First-principles data

Q: What does r²SCAN+rVV10 give for AgIn₅Se₄S₄ (P4̄2m, No. 111)?
A: The atomic volume is 26.8 Å^3/atom.

Q: What does r²SCAN give for K₂DyHoO₄ (potassium dysprosium holmium oxide) (P2/m, No. 10)?
A: The atomic volume is 15.9 Å^3/atom.